{"formula": "YAl3N4", "sg": "Cm", "case": "point defect Mg_Al, chemically ordered alloy, 2a site, 4 N neighbors, mean bond length 1.95 Å", "xc": "HSE", "remark": "this charge state isn't settled", "distance between Mg and its nearest neighbor N in the +3 charge state [Å]": 2.03, "magnitude of the Mg displacement from its lattice site for defect charge +3 [Å]": 0.83, "distance between Mg and its nearest neighbor N in the +2 charge state [Å]": 2.01, "magnitude of the Mg displacement from its lattice site for defect charge +2 [Å]": 0.66}
{"formula": "InAl7N8", "sg": "Cm", "case": "point defect Mg_i, alloy with ordered site occupancies", "xc": "r²SCAN", "distance between Mg and its nearest neighbor N in the +2 charge state [Å]": 1.98}
{"formula": "Al7BN8", "sg": "Cm", "case": "point defect Mg_B, alloy with ordered site occupancies", "xc": "HSE", "distance between Mg and its nearest neighbor N in the 0 charge state [Å]": 2.03, "magnitude of the Mg displacement from its lattice site for defect charge 0 [Å]": 0.19, "distance between Mg and its nearest neighbor N in the -1 charge state [Å]": 2.06, "magnitude of the Mg displacement from its lattice site for defect charge -1 [Å]": 0.10}
{"formula": "Si2CN4", "sg": "Aea2", "case": "interstitial Mg", "xc": "HSE", "remark": "this charge state isn't settled", "distance between Mg and its nearest neighbor N in the -1 charge state [Å]": 2.08, "distance between Mg and its nearest neighbor N in the -2 charge state [Å]": 2.05, "distance between Mg and its nearest neighbor N in the -4 charge state [Å]": 2.23}